DFT results

Formula  System  Method  Remark  ω_harm (intensity-weighted mean) [cm⁻¹]
amorphous SiO2 with 4.1 OH per nm²  band of the O-H stretch of hydrogen-bonded OH bonded to Si (the higher in wavenumber of 2 such; 2 modes per cell), 1.5 nm² cell  HSE06-D3(BJ)  such values missed their lab check in r2SCAN+rVV10; one small patch, and a learned potential made the glass  3670